Simulation summary

DFT-r2SCAN run on Pb3Zr2SnO9 (Cm, monoclinic) (remark: doubtful) finished: hole mass (harmonic mean over directions) = 0.987 m_e
r²SCAN+D3(BJ) run on Rb2InGaAs2O (Cm) (remark: doubtful) finished: hole mass (harmonic mean over directions) = 0.409 m_e